We ran r²SCAN ΔSCF on r²SCAN+rVV10 geometries on a surface Ni atom (bonded to 4 Si, and to O of the adsorbate; 0.1 Å above the adsorbate-free surface's top heavy atom) beside intact adsorbed RuO4 on bare NiSi(010), in the setting Pnma, whose b is the shortest axis (coverage 0.89 per nm²) (remark: its lab check passed, but had no case like this; the thin slab distorts; the surface is metastable, as it has a lower form; partly dissociated, with a bond stretched by over 18%; its calibration, in a metal, may not carry over; at best metastable, as a reacted form is lower) and found that its core-level Ni 2p3/2 binding energy (from the Fermi level, calibrated to one measured line) is 853.40 eV.
When the reaction CH3C* → CH2C* + H* on Mo/N-terminated β-Mo2N(001) is calculated with harmonic transition-state theory on optB88-vdW//rev-vdW-DF2 (remark: the same calculation in rev-vdW-DF2 missed its lab check on barriers), the log10 of the forward rate constant in s⁻¹ (200 °C) is 10.0, the log10 of the forward rate constant in s⁻¹ (300 °C) is 10.5, the log10 of the forward rate constant in s⁻¹ (400 °C) is 10.9 and the log10 of the backward rate constant in s⁻¹ (300 °C, per site at unit coverages) is 7.9.
We ran PBE0-D3(BJ)/SMD//B3LYP-D4 on the aqueous cleavage of the Si-H bond of Si(NH2)3-H (a cluster model of hydrogen-rich nitride or polysilazane) by OH⁻ (3 further explicit waters, etchant at 1 mol/L, associative path) (remark: this method missed its lab check) and found that its Gibbs energy of the reactant complex relative to the separated reactants (25 °C) is 27.2 kJ/mol, its Gibbs energy of the first transition state relative to the separated reactants (Si-O forms and H transfer, 25 °C) is 62.5 kJ/mol, its Gibbs energy of the first intermediate relative to the separated reactants (adduct, 25 °C) is 29.0 kJ/mol, its Gibbs energy of the second transition state relative to the separated reactants (Si-H breaks, 25 °C) is 52.8 kJ/mol, its Gibbs energy of the second intermediate relative to the separated reactants (with the bond broken and a new group on the center, 25 °C) is 14.3 kJ/mol and its Gibbs energy of the third transition state relative to the separated reactants (H transfer, 25 °C) is 17.1 kJ/mol.
When a surface Hf atom (bonded to 6 O, and to S of the adsorbate; 1.0 Å below the adsorbate-free surface's top heavy atom) beside reacted EtSH (split into C2H5S (on Hf) and H (on O)) on clean monoclinic HfO$_2$(001) surface (coverage 0.95 × 10¹⁴ cm⁻²) is calculated with HSE06 ΔSCF on r²SCAN+rVV10 geometries (remark: its lab check passed, but had no case like this; the surface is metastable, as it has a lower form; other products may be lower; less sure for a transition metal in a compound), the core-level Hf 4f7/2 binding-energy shift (relative to the substrate's own line) is 0.16 eV.
When Si on Zr's site in HfZrO4 [P21] (an ordered alloy) is calculated with r2SCAN meta-GGA, the Bader charge of the Si atom (defect charge 0) is 3.28 e, the Bader charge of the Si atom (defect charge -1) is 2.50 e and the Bader charge of the Si atom (defect charge -2) is 1.84 e.
When the gas-phase protolysis MoOCl4 + (CH3)3CNH2 → MoO((CH3)3CNH)Cl3 + HCl is calculated with r²SCAN-D4//ωB97X-D3(BJ) (remark: the same calculation in ωB97M-V missed its lab check on transition metals' reaction enthalpies), the reaction enthalpy at 298 K is -20.3 kJ/mol.
When wurtzite GaN with Y on 25% of the cation sites (stress-free, one quasi-random Ga36Y12N48 cell, single domain) is calculated with HSE06 hybrid DFT (remark: not checked against measurements), the piezoelectric constant e33 is 1.63 C/m², the piezoelectric constant e31 is -0.62 C/m², the piezoelectric constant e15 is -0.33 C/m² and the piezoelectric constant e31,f of a clamped film is -1.37 C/m².
We ran r²SCAN-D4//ωB97X-D3(BJ) on the PH$_3$⁺ + Mo + 2e⁻ fragmentation channel of gas-phase Mo(PH$_3$) under electron ionization (remark: not checked against measurements; a species has a lower, rearranged form) and found that its thermochemical threshold energy at 0 K is 9.87 eV.